Computed values

Calculations on an O atom (neighbours Ga at 1.89 Å (which has 4 O), Zn at 2.00 Å (3 O), In at 2.10 Å (6 O); 3.55 Å from the defect) at an O vacancy holding one H (charge -1; as H on metal; the missing O was bonded to 2 In and 2 Zn; nearest metals Zn at 1.8 Å, In at 2.1 Å, Zn at 2.1 Å, In at 2.4 Å and Ga at 3.3 Å) in amorphous phase of InGaZnO₄ (270 K/ps quench) with DFT (r2SCAN) (remark: not checked against measurements; a learned potential made the glass; it may ionize in a larger cell; metals trap two of the electrons, and in HSE06 such forms are almost never as stable as charge +1; without the cell's charged background, about 0.2 eV higher per unit of positive charge; with the core hole its sign may differ) yield an O 1s binding energy shift without final-state effects, relative to the O average in the defect-free film of -0.69 eV and an initial-state ΔBE(O 1s) vs. the same atom without the defect of -0.52 eV.